Simulation summary

| Compound | Space group | Theory | Mean atomic volume [Å³/atom] |
|---|---|---|---|
| trigonal BaSrAl4O8 | #162 | r2SCAN+D4 | 13 |